## C (space group No. 227), vanadium at a substitutional site, charge state -1, 2 unpaired electrons, free-carrier scattering neglected, defect concentration 1 × 10²⁰ cm⁻³
r²SCAN + T-matrix and Boltzmann transport results
remark: this method missed its lab check on dopants that give free carriers; leaves out scattering by the defect's spin or reorientation
lattice thermal conductivity at 300 K with defect scattering from the mass difference only: 705 W m-1 K-1
lattice thermal conductivity κL at 300 K including only the force-constant perturbation of the defect: 694 W m-1 K-1

## HCHO adsorbed on Ru(0001), with a full layer of H in fcc hollows, coverage 0.99 per nm², intact
r²SCAN+rVV10 results
remark: at best metastable, as a reacted form is lower in r2SCAN+rVV10
surface distortion energy: 0.01 eV
adsorbate deformation energy: 0.00 eV
interaction energy of adsorbate and substrate frozen in their adsorbed geometries: -0.25 eV
non-local dispersion part of the adsorption energy: -0.15 eV
adsorption-induced change in zero-point energy: 0.03 eV
largest harmonic wavenumber of the adsorbed species: 2923 cm-1

## gaseous MoCl(CO)2⁺, triplet, cation of: dicarbonylchloromolybdenum
PBE0-D3(BJ)//ωB97X-D3(BJ) results
remark: a ground state's spin is unsure
electronic energy of the quintet relative to the triplet: 0.24 eV

## α-cristobalite SiO2(101) with 4.9 single silanols per nm², etch step (*O)2GeF2 + H2O(g) → (*O)GeF2(OH) + *OH (H2O breaking the Ge-O back bond; once the site has reacted with 1 HF; Ge in place of the reacting Si atom), 1.63 nm² cell
r²SCAN+rVV10 results
equilibrium length of the product's new Ge-O bond: 1.77 Å
equilibrium length of the product's new O-H bond: 0.98 Å

## O vacancy with added H near the amorphous HfO2/amorphous InGaZn4O7 interface, 2.7 Å into the a-InGaZn4O7 from interface 1
hybrid DFT (HSE06) results
remark: one site in one model; not checked against measurements
binding energy of H relative to a free H atom (positive if bound), charge state +1 before and after binding: 3.26 eV

## hydroxylated monoclinic ZrO2(-111) with 4.5 bridging OH nm⁻², reaction O-H* + MoO2Cl2 → O-MoO2Cl* + HCl at a full inhibitor layer of butanethiol (bound by BuSH + OH* → C4H9S* + H2O; 3.0 per nm²), 1.33 nm² of surface per supercell
rev-vdW-DF2//r²SCAN+rVV10 results
remark: not checked against measurements; the separated products may be too high
overall energy change of reaction from isolated reactants to isolated products: -0.34 eV

## α-Al2O3 (space group No. 167), vacancy–Si defect pair (V(Al)–Si(Al)), charge 0, spin 1, about C1 symmetry, nucleus: O with 3 Al at 1.87 to 1.94 Å, with the most spin, mean of 2 alike
DD-PBE0 on HSE06 geometries results
Fermi contact hyperfine coupling a_iso of ¹⁷O: -28.8 MHz
anisotropic ¹⁷O hyperfine coupling constant b (A∥ = a + 2b): -63.8 MHz
oxygen-17 quadrupole coupling constant (QCC): -13.9 MHz
atomic spin population (Voronoi partitioning): 0.826 electrons

## SiO2/Si(001) (model 2), Si atom (bonded to 1 H at 1.60 Å and 3 Si at 2.33 to 2.34 Å; bonded to the added H; 8.1 Å into the Si from the interface) at interstitial H (charge +1; 7.3 Å into the Si from the interface) in a stack
HSE06 ΔSCF results
remark: atoms' shifts narrowly missed their lab check; one small model of the interface; the frozen core made Si's shifts 12% too large in test molecules
defect-induced shift in the Si 2p binding energy of the same atom: 1.15 eV

## lone aluminum (Al) atom on free-standing pristine monolayer 1H-MoS2, lattice stretched 2% in both in-plane directions
HSE06+rVV10 on r²SCAN+rVV10 geometries results
remark: the same calculation in r2SCAN+rVV10 missed its lab check
binding strength at the deepest site, measured from the isolated atom (positive if bound): 2.03 eV
energy at the top of the pass-through barrier, relative to the atom far from the sheet: 0.44 eV

## gas-phase dissociative ionization e⁻ + CuEt → Cu⁺ + C2H5 + 2 e⁻
PBE0-D3(BJ)//ωB97X-D3(BJ) results
remark: not checked against measurements
Eth (thermochemical, 0 K): 10.04 eV

## adlayer of dmap on Al-terminated θ-CuAl2(001), 1.46 nm² cell, dmap: 1-dimethylamino-2-propoxide
RPBE//rev-vdW-DF2 results
remark: not checked against measurements; the surface itself rearranges; may be far too high, as forms that rebuild the surface were set aside
average formation energy per adsorbate at a coverage of 4.8 nm⁻², relative to gas-phase CH4, H2O, NH3 and H2: 6.27 eV

## MgCl2(10-14) facet, reaction Mg(Me2amd)* + Cl* → Mg vacancy + MgCl(Me2amd)(g) (Me2amd = N,N'-dimethylacetamidinate) at a top Mg atom (originally bonded to 5 Cl), periodic surface cell, 1.56 nm² in area
ωB97M-V//r²SCAN+rVV10 results
remark: not checked against measurements
etch product desorption energy: 3.19 eV

## amorphous In-Ga-Zn oxide (In:Ga:Zn = 3:1:1), In atom (neighbours O at 2.04, 2.19, 2.20 and 2.26 Å; nearest metal Ga at 3.02 Å; 2.04 Å from the defect) at an O vacancy (charge +1; the missing O was bonded to 2 In and 1 Ga; nearest metals Ga at 1.8 Å, In at 2.0 Å, In at 2.9 Å, In at 3.3 Å and Zn at 3.3 Å)
DFT (r2SCAN) results
remark: a learned potential made the glass; this form is never the stable one in HSE06
s-orbital spin population in the atom's PAW sphere: 0.065 electrons
atomic p spin population (PAW sphere): 0.044 electrons
d contribution to the atomic spin moment inside the PAW sphere: 0.011 electrons

## isolated neutral Ag–Ag atom pair, head-on impact, CM-frame energies, lowest electronic state obtained
scalar-relativistic r²SCAN results
remark: not checked against measurements
internuclear separation at closest approach for E = 1000 eV: 0.705 Å
internuclear separation at closest approach for E = 3000 eV: 0.509 Å

## Ir_4/m-HfO2(-111) (clean surface), lowest-lying isomer found, unreacted with the support
r²SCAN+rVV10 results
remark: this method missed its lab check
formation energy per atom relative to the bulk metal: 2.66 eV
Eb = (E_slab + n E_atom − E_cluster/slab)/n: 4.92 eV

## reaction Co(CO)* → Co* + CO* on Co/Si-terminated CoSi(100) precovered with 13.7 Si per nm², slab area 1.17 × 10⁻¹⁴ cm² per cell
optB88-vdW//rev-vdW-DF2 results
remark: the same calculation in rev-vdW-DF2 missed its lab check on clean surfaces' barriers; an adsorbed state may be short-lived; the barrier may be too high, as the path starts above the reactants' lowest state; the saddle has no imaginary mode on a rigid slab
reverse barrier referenced to the products adsorbed separately: 0.39 eV

## wurtzite Al0.75Sc0.25N containing 8.33 at.% yttrium relative to total cations, (0001) film, εxx = εyy = 0%, single SQS cell (Al32Sc12Y4N48)
DFT (PBEsol) results
remark: the same calculation in r2SCAN+rVV10 missed its lab check
thickness coupling coefficient kt²: 20.2 %

## Lu-doped monoclinic HfO2 (P21/c) with Lu on 12.5% of cation sites and charge-compensating vacancies on 3.12% of O sites, relaxed lattice parameters and positions (zero stress), one Hf28Lu4O62 SQS, no configurational averaging
DFT-LDA results
remark: not checked against measurements
orientationally averaged ε∞: 4.84

## a 5-layer stack of WSe2 in AbA CaC BcB AbA BaB stacking, sites lettered from the bottom, anions in capitals
r²SCAN+rVV10 results
Δz between the facing atomic planes of layers 1 and 2 (bottom layer = 1): 3.280 Å
Δz between the facing atomic planes of layers 2 and 3 (bottom layer = 1): 3.271 Å
Δz between the facing atomic planes of layers 3 and 4 (bottom layer = 1): 3.273 Å
Δz between the facing atomic planes of layers 4 and 5 (bottom layer = 1): 3.267 Å

## amorphous In-Ga-Zn oxide (In:Ga:Zn = 2:1:1), O atom (bonded to 2 In, 1 Ga and 1 Zn; 3.13 Å from the defect) at an O vacancy holding two H (charge 0; as two H on metals; the missing O was bonded to 1 In, 1 Ga and 2 Zn; nearest metals In at 1.9 Å, Ga at 2.0 Å, Zn at 2.1 Å, Zn at 2.2 Å and Zn at 3.6 Å)
DFT (r2SCAN) results
remark: such values missed their lab check; a learned potential made the glass
oxygen-17 quadrupolar coupling C_Q: -1.31 MHz
quadrupolar asymmetry parameter ηQ: 0.88

## 2×1-reconstructed (100) face of germanium with one hydrogen atom chemisorbed on every dimer atom, band of the Hf-N stretch of N bonded to two C and Hf (mixed with the rock of CH3 bonded to C; the higher in wavenumber of 2 such; one mode per cell) at the reacting site after the step Ge-H* + Hf(NEtMe)4 → Ge-Hf(NEtMe)3* + HNEtMe, computational cell 1.3 nm² in area
r²SCAN+rVV10 results
remark: the product may have lower forms
band position (harmonic approximation): 581 cm-1
harmonic vibrational frequency upon H-to-D isotopic substitution: 503 cm-1

## carbon at the Σ13 (431) symmetric tilt boundary about the [-111] axis in fcc copper, interstitial, 1.02 solute atoms/nm²
DFT (r2SCAN) results
remark: the solute changed the boundary's structure
shortest C–Cu interatomic distance: 2.01 Å
carbon solute charge by Bader partitioning: -1.02 e
change in grain boundary normal expansion with respect to the clean boundary: 0.05 Å

## gaseous CrH, name: chromium monohydride
B2GP-PLYP-D3(BJ)//ωB97X-D3(BJ) results
remark: not checked against measurements
vertical ionization potential: 7.63 eV
ionization energy (adiabatic): 7.60 eV
EA (vertical): 0.36 eV

## bare CoSi2(111), ending in a Si-Co-Si trilayer, B atom (in BF2; bonded to 2 F, and to Co of the surface) of reacted BF3 (split into BF2 (on Co) and F (on Si)), coverage 0.91 per nm²
PBEsol ΔSCF on r²SCAN+rVV10 geometries results
remark: its lab check passed, but had no case like this; other products may be lower
B 1s XPS peak position on a Fermi-referenced binding-energy scale calibrated with one measured line: 191.56 eV